Simulation summary

With DFT (LDA), we obtain for 10H-zinc(II) sulfide in P6₃mc (+0.8% biaxial strain parallel to (101̄0)) a calculated Eg of 1.86 eV. In the lab, unstrained ZnS (phase not stated) shows a band gap of 3.54 eV (300 K, direct).
With DFT-PBEsol, we obtain for a sheet of barium indium telluride BaIn₂Te₄ (at the lattice parameters of BaBi₂Te₄) an EA of 5.11 eV.
Calculations on YN in Fm-3m (on the lattice of ScN) with DFT-PBEsol yield a polycrystalline longitudinal elastic wave velocity vl of 9.450 km s⁻¹, a S-wave velocity of the polycrystalline material of 5.022 km s⁻¹ and a θD^el of 747.1 K.
Calculations on Zr2TiPtSi4 in Pm (+2% biaxial strain in the (001) plane) with DFT-r2SCAN yield a longest Pt bond length in the first coordination shell of 2.667 Å.
Calculations on TbNi4As12 in Im-3 with DFT-PBE yield an E_form of -0.27 eV/atom.
Calculations on a sheet of germanium monoselenide (GeSe) (uniaxially strained in-plane by -1.6%, normal to a shortest lattice vector) with DFT-PBE yield an average electron effective mass of 0.32 m0.
With DFT-PBEsol, we obtain for Fe4RhCo3 in P4/mmm (at 3 GPa) an a of 3.996 Å, a c-axis length of 5.705 Å, a theoretical density of 9.172 g/cm^3, an average nearest-neighbor distance of 2.438 Å, a distance from iron to the closest atom in its first coordination shell of 2.420 Å and a longest Fe bond length in the first coordination shell of 2.973 Å.
Calculations on L21 TiCo₂Sn with DFT-r2SCAN yield a lowest zone-center optical phonon frequency (negative if imaginary) of 210.7 cm⁻¹.
With DFT-r2SCAN, we obtain for silicon carbide (SiC) in P6₃/mmc (remark: doubtful: it includes the strain energy of another functional's geometry) a relative total energy (P63mc phase taken as zero) of 888.8 meV atom⁻¹.
Calculations on the lithium hafnium tungsten oxide Li₂HfWO₆ in R3 ([0001] axis strained uniaxially by -3%) with SevenNet-0 (machine-learned potential) yield an energy relative to the unstrained structure of 5.125 meV atom⁻¹ and a σ (uniaxial, tension positive) of -4.869 GPa.
Calculations on Co₄Cu intermetallic in Cm (uniaxially strained by -3% along [100], zero transverse strain) with DFT-PBEsol yield a total magnetic moment per atom of 1.22 Bohr magnetons per atom.
With rVV10, we obtain for SnF2Br2 in Cmmm (+2.4% biaxial strain in the (010) plane) a V/N of 29.3 Å3/atom.
Calculations on Al₂SeS in P6̄m2 ((0001) in-plane biaxial strain of +2.4%, no out-of-plane cell relaxation) with HSE06@PBE yield a calculated Eg of 1.88 eV.
With r2SCAN+rVV10, we obtain for Sn₂Ge₂SeSTe₂ in Pm (+1.5% biaxial strain parallel to (001)) a V/N of 27.6 Å3/atom.
With DFT (LDA), we obtain for Hf₃Si₃N₈ in Imm2 a calculated Eg of 1.16 eV.
Calculations on In₂Ga₂P₃As in R3m (uniaxially strained by +3% along [0001], zero transverse strain) with rSCAN yield an average electron effective mass of 0.05 m0.